Computed values

When the MgHf5N6 (010) surface (C2/m) (9.5 Å thick film) is calculated with DFT (PBEsol), the surface energy per unit area is 3.41 J/m^2.